Computed values

Calculations on Li$_{6}$BP(PO$_{4}$)$_{2}$ (#44) with r2SCAN with independent particles and HSE06's gap, at long wavelengths yield a Δn(ω→0) in the IPA of 0.469 and a zero-frequency IPA refractive index n(0) of 1.97.
Calculations on Na2Ca5Si4S8 (P-3m1) with r2SCAN+rVV10 with independent particles and HSE06's gap, at long wavelengths yield a Δn(ω→0) in the IPA of 0.084 and a zero-frequency IPA refractive index n(0) of 2.39.
With r2SCAN+U with independent particles and r2SCAN+U's gap, at long wavelengths, we obtain for aluminum chromium rhodium oxide (AlCr$_{12}$Rh$_{7}$O$_{48}$) (#1) a Δn(ω→0) in the IPA of 0.114 and a zero-frequency IPA refractive index n(0) of 3.03.
With r2SCAN with independent particles and HSE06's gap, at long wavelengths, we obtain for Pb4HfTiO8 (P-4b2) a Δn(ω→0) in the IPA of 0.031 and a zero-frequency IPA refractive index n(0) of 2.26.
With r2SCAN+rVV10 with independent particles and HSE06's gap, at long wavelengths, we obtain for In$_{8}$Te$_{12}$S$_{3}$ (#15) a Δn(ω→0) in the IPA of 0.096 and a zero-frequency IPA refractive index n(0) of 3.33.
With r2SCAN with independent particles and HSE06's gap, at long wavelengths, we obtain for orthorhombic CaHfO3 (Pnma) a Δn(ω→0) in the IPA of 0.015 and a zero-frequency IPA refractive index n(0) of 1.95.
With an independent-particle absorption spectrum (r2SCAN+rVV10, shifted to HSE06's gap), we obtain for thallium radium selenide (Tl$_{4}$RaSe$_{7}$) (#31) a Δn(ω→0) in the IPA of 0.692, a spread of the absorption onset energy E$_{onset}$ between polarisations of 0.54 eV, a zero-frequency IPA refractive index n(0) of 3.19, an IPA optical dielectric constant of 10.15, a photovoltaic efficiency limit for an absorber thickness of 50 nm of 17.0 % and a calculated absorption onset relative to the band gap of 0.19 eV.
Calculations on rubidium telluride (Rb$_{2}$Te$_{2}$) (#194) with r2SCAN+rVV10 with independent particles and HSE06's gap, at long wavelengths yield a Δn(ω→0) in the IPA of 0.468 and a zero-frequency IPA refractive index n(0) of 2.11.
Calculations on KNbO2 (P63/mmc) with r2SCAN with independent particles and HSE06's gap, at long wavelengths yield a Δn(ω→0) in the IPA of 0.844 and a zero-frequency IPA refractive index n(0) of 2.71.
Calculations on potassium praseodymium sulfide (KPrS$_{2}$) (#166) with r2SCAN+rVV10 with independent particles and HSE06's gap, at long wavelengths yield a Δn(ω→0) in the IPA of 0.118 and a zero-frequency IPA refractive index n(0) of 2.17.
Calculations on BaIn2O4 (P21/c) with r2SCAN+rVV10 with independent particles and HSE06's gap, at long wavelengths yield a Δn(ω→0) in the IPA of 0.014 and a zero-frequency IPA refractive index n(0) of 2.01.
Calculations on Sr2YFeO6 (P21/c) with r2SCAN+U with independent particles and r2SCAN+U's gap, at long wavelengths yield a Δn(ω→0) in the IPA of 0.010 and a zero-frequency IPA refractive index n(0) of 2.63.
Calculations on cadmium hafnium oxide (Cd$_{2}$HfO$_{4}$) (#62) with an independent-particle absorption spectrum (r2SCAN, shifted to HSE06's gap) yield a Δn(ω→0) in the IPA of 0.071, a spread of the absorption onset energy E$_{onset}$ between polarisations of 0.13 eV, a zero-frequency IPA refractive index n(0) of 2.10, an IPA optical dielectric constant of 4.40, an α(589 nm) of 0.00 per μm and a birefringence Δn at 589 nm for a photon energy below the direct gap of 0.076.
With r2SCAN with independent particles and G0W0's gap, at long wavelengths, we obtain for magnesium zinc selenide (Mg$_{5}$Zn$_{2}$Se$_{7}$) (#156) a Δn(ω→0) in the IPA of 0.097 and a zero-frequency IPA refractive index n(0) of 2.39.
Calculations on calcium copper oxide (CaCu$_{2}$O$_{4}$) (#88) with r2SCAN+U with independent particles and r2SCAN+U's gap, at long wavelengths yield a Δn(ω→0) in the IPA of 0.722 and a zero-frequency IPA refractive index n(0) of 2.92.
Calculations on hafnium molybdenum sulfide (HfMo$_{6}$S$_{8}$) (#1) with an independent-particle absorption spectrum (r2SCAN, shifted to HSE06's gap) yield a Δn(ω→0) in the IPA of 0.229, a spread of the absorption onset energy E$_{onset}$ between polarisations of 0.07 eV, a zero-frequency IPA refractive index n(0) of 3.97, an IPA optical dielectric constant of 15.79, a photovoltaic efficiency limit for an absorber thickness of 100 nm of 25.5 % and a calculated absorption onset relative to the band gap of 0.18 eV.